Computed values

Crystal	Case	Method	Remark	Et − Ev (+1/-1), 4H-SiC [eV]
O_C associated with H near the interface of SiO2 on 4H-SiC(11-20)	2.5 Å into the 4H-SiC from interface 1	TASK	one site in one model; the same calculation in HSE06 missed its lab check	2.44